{"formula": "Ni7La2", "sg": "P63/mmc, #194", "xc": "r2SCAN", "log moment slope with log volume": 2.40, "hydrostatic bulk modulus [GPa]": 130}